Simulation summary

SbVO4 (No. 109); HSE06; calculated gap between filled and empty levels: 1.704 eV; largest spin moment on one atom: 1.641 μB
InSb3S6 (Cmc21), sheet, 1 layer; HSE06+D3; calculated smallest direct gap: 2.259 eV
Pt4Ag (No. 12); PBEsol; elastic Debye temperature: 251.1 K
HfRh2Ag (No. 123), Hf_Ag^0 defect, 32-atom supercell; r²SCAN+SOC (remark: doubtful); density of states within about 0.4 eV of the Fermi level: 0.437 states/eV per atom
Pd2ZnIn2 (No. 127), (100) facet, d_slab = 3.4 Å; r²SCAN; mean distance to the nearest neighbour: 2.551 Å; distance between the film's outermost nuclei: 2.440 Å; shortest distance between two atoms: 2.435 Å
BeCd4Te5 (No. 8), Se_Te defect (next to 1 Be), 1/15 substitution; MACE-MPA-0 (machine-learned potential); substitution energy: -0.33 eV
La2Ni (No. 12), (110) facet, d_slab = 14.0 Å; HSE06; density of states within about 0.2 eV of the Fermi level: 0.906 states/eV per atom
wurtzite-stannite copper zinc silicon selenide, As_Zn defect, 1/4 substitution; MACE-MPA-0 (machine-learned potential); substitution energy: 2.34 eV
NbPd5Al (P4/mmm); r²SCAN; lattice constant a: 3.978 Å; lattice constant c: 6.884 Å
CoPt2Ni (No. 139); HSE06; calculated band gap: 0.00 eV
ordered Sn0.2Ge0.8 (No. 12); PBEsol (remark: doubtful: it relaxed to a cell whose proportions differ from the given one's by over 8%); density of states within about 0.4 eV of the Fermi level: 0.161 states/eV per atom
Mg2Rh3In (P4/mmm), Al substituting for In, 1 in 4; HSE06 (remark: doubtful: it includes the strain energy of another functional's geometry); substitution energy: -1.17 eV
MgZr2Au3, (101) thin film, thickness ≈ 12 Å, indexed as {301} in the underlying tetragonal cell; HISS; work function: 3.90 eV
ZnAs2 (P21/c), (001) surface, 3.9 Å film; HSE06; surface energy: 0.50 J/m²
ScBiTe3, Sc_Bi^0 defect in a sheet, 35-atom supercell; HISS (remark: doubtful); ionization potential: 6.86 eV
AuCu7Sn8 (No. 10), Bi_Sn defect (site 3 of 3), 1/16 substitution; r²SCAN; lattice constant a: 5.098 Å; lattice constant b: 8.354 Å; lattice constant c: 7.268 Å; mean distance from the doped site to its 6 nearest neighbours: 2.808 Å; change in volume per atom: 1.005 %